Calculations on the displacement of 2 H₂O from aqueous [Y(H₂O)₈]³⁺ by one C₅H₇O₂⁻ anion to form [Y(C₅H₇O₂)(H₂O)₆]²⁺ (ligand, in any protonation state: acetylacetonate) with ωB97M-V/C-PCM//B3LYP-D4 with no outer waters (remark: the same calculation in ωB97M-V/SMD missed its lab check) yield a common logarithm of the equilibrium binding constant at 25 °C of 23.1. Calculations on the aqueous equilibrium [Zn(H2O)6]²⁺ + SO4²⁻ ⇌ [Zn(SO4)(H2O)5] + H2O (ligand, in any protonation state: sulfate) with LC-ωPBE-D3(BJ)/SMD//B3LYP-D4 with no outer waters (remark: the same calculation in ωB97M-V/SMD missed its lab check; the method's mean absolute error on like measurements is 8.8 log units) yield a common logarithm of the equilibrium binding constant at 25 °C of 9.5. Calculations on the conversion of [ZrCl₂(H₂O)₆]²⁺ to [ZrCl₃(H₂O)₄]⁺ in water by uptake of one Cl⁻ ion and loss of 2 H₂O with DLPNO-CCSD(T)/CBS//B3LYP-D4 plus ωB97M-V/SMD solvation with no outer waters (remark: the same calculation in ωB97M-V/SMD missed its lab check; the method's mean absolute error on like measurements is 9.5 log units) yield a common logarithm of the equilibrium binding constant at 25 °C of 11.9. With DLPNO-CCSD(T)/CBS//B3LYP-D4 plus ωB97M-V/SMD solvation with no outer waters, we obtain for the aqueous equilibrium [InCl4(H2O)2]⁻ + Cl⁻ ⇌ [InCl5(H2O)]²⁻ + H2O (remark: the same calculation in ωB97M-V/SMD missed its lab check; the method's mean absolute error on like measurements is 9.5 log units) a common logarithm of the equilibrium binding constant at 25 °C of 2.7.